First-principles data

Within PBEsol, Cu1 Fe1 Pt2 [Pmmm] is found to have an electronic density of states near the Fermi level (within about 0.4 eV) of 0.736 states/eV per atom and a maximum atom-resolved spin moment of 3.072 μB.
Within PBE, Ru3PtNi8 [C2/m] (on the lattice of Fe3PtNi8) is found to have an electronic density of states near the Fermi level (within about 0.4 eV) of 1.638 states/eV per atom.
Nb1 O8 Ta2 W1 [C2/m] (-1.2% biaxial strain in the (001) plane) was studied in PBE, where its electronic density of states near the Fermi level (within about 0.4 eV) equals 0.434 states/eV per atom, its strain energy per atom equals 3.124 meV atom⁻¹ and its mean in-plane stress (negative in compression) equals -3.482 GPa.
Within PBEsol, Ge3 Si7 Sn4 [R3m] (at 3 GPa) is found to have an electronic density of states near the Fermi level (within about 0.4 eV) of 0.139 states/eV per atom.
Within PBEsol, Cr1 N6 Nb1 Ti4 [P-3m1] (+0.5% uniaxial strain along [0001]) is found to have an electronic density of states near the Fermi level (within about 0.4 eV) of 0.439 states/eV per atom, a degree of spin polarisation around E<sub>F</sub> of 4.22 %, a maximum atom-resolved spin moment of 2.123 μB, a strain energy per atom of 0.262 meV atom⁻¹ and a longitudinal stress in uniaxial tension (+) or compression (−) of 1.835 GPa.
Within PBEsol, C3 Ge3 Pb2 Si4 [P3m1] (on the lattice of Sn2Si4C3Ge3) is found to have an electronic density of states near the Fermi level (within about 0.4 eV) of 0.132 states/eV per atom.
Cd3 O8 Sn5 [P4mm] was studied in r2SCAN, where its electronic density of states near the Fermi level (within about 0.4 eV) equals 0.319 states/eV per atom.
Within LDA, Hf1 O4 V1 [P2<sub>1</sub>] (spins alternating (010) planes) is found to have an electronic density of states near the Fermi level (within about 0.4 eV) of 0.409 states/eV per atom, a degree of spin polarisation around E<sub>F</sub> of 7.42 % and a maximum atom-resolved spin moment of 0.922 μB.